When the reaction Cl* + Hf(NMe2)4 → NMe2* + HfCl(NMe2)3 (Hf(NMe2)4 = tetrakis(dimethylamido)hafnium) on β-Si₃N₄(0001) terminated with 6.0 Cl/nm² and 6.0 NH/nm² (1.50 nm² cell, gas at 10 Pa) is calculated with transition-state theory on HSE06-D3(BJ)//r²SCAN+rVV10 (remark: r2SCAN+rVV10 missed its lab check on sticking probabilities), the Arrhenius activation energy at 250 °C, relative to the adsorbed state is 2.14 eV, the log10 k_fwd (k_fwd in s⁻¹, adsorbed reactant) at 250 °C is -11.9, the base-10 logarithm of the reverse rate coefficient in s⁻¹ at 250 °C is -18.6 and the log10 of the reaction probability at 250 °C is -25.5.